compound  symmetry  system  method  remark  result
cubic Sn₃P₄  P-43m  -  DFT (PBEsol)  -  atomic volume 24.1 Å³ per atom
orthorhombic Pb₃ZnSTe₃  Amm2  -  DFT (PBEsol)  doubtful  average high-frequency dielectric constant 17.85; mean phonon thermal conductivity κph at a temperature of 300 K 0.872 W m⁻¹ K⁻¹; isotopically pure lattice thermal conductivity κ_pure at 300 K, averaged over x, y and z 0.877 W m⁻¹ K⁻¹; direction-averaged n(0) 4.225
rhombohedral Cd₂Mg₃SSe₄  R3m  -  DFT (r2SCAN)  -  calculated density 4.036 g/cm³; nearest-neighbor distance averaged over all atoms 2.554 Å; length of lattice vector a 4.224 Å; lattice parameter c 51.58 Å; ⟨dNN⟩ (Mg site, 4-fold coordination) 2.565 Å
tetragonal WPtAg  P4/nmm  +1.2% biaxial strain in the (001) plane  hybrid DFT (HSE06)  without LO-TO splitting  ω_max(Γ) 222 cm-1
orthorhombic Na₂ZnSiS₂Se₂  Fmm2  +1.2% biaxial strain in the (010) plane  DFT (LDA)  -  strain-induced change in total energy 2.079 meV per atom; average in-plane stress (tensile positive) 1.183 GPa
monoclinic MgZnCd₅O₇  Cm  -  DFT (r2SCAN)  -  formation energy per atom -1.46 eV/atom
rhombohedral YCa₂SbO₆  R3  -  r²SCAN+D3(BJ)  -  effective mass of electrons 0.49 mₑ
TiNb5C3  R3  -  SevenNet-0 (machine-learned potential)  doubtful: the cell is unstable against strain in DFT  elastic stiffness constant C44 40.42 GPa; VRH Poisson's ratio 0.357; longitudinal acoustic velocity (polycrystalline average) 6.275 km s⁻¹; transverse wave speed cT in a polycrystalline solid 2.961 km s⁻¹; elastic-constant Debye temperature TD 410.1 K
Hg2AlBiO6  R3  -  DFT (PBEsol)  -  theoretical E_gap 0.00 eV
monoclinic Mg₂Zn₂CdS₂Te₃  Cm  -  GW (G0W0 from HSE06)  -  theoretical E_gap 2.48 eV
tetragonal AgInI₄  I-4  -  DFT (r2SCAN)  without LO-TO splitting  ω_max(Γ) 176 cm-1
trigonal Ba₂ZnAu  P3m1  -  MACE-MPA-0 (machine-learned potential)  -  incompressibility 14 GPa